## Sc3InGaN5 [I4mm, No. 107]
PBE results
volume per atom: 11.7 Å³/atom

## InAgTi2O6 [I-42m, No. 121]
PBE results
hole effective mass m_h* harmonically averaged over directions: 2.209 m0

## Ni2BiGaO5 [Cmcm, No. 63]
r2SCAN results
largest local spin magnetic moment μ_spin: 1.690 μ_B

## CsV4O8 [Cm, No. 8]
r2SCAN results
net magnetization: 0.39 μB per atom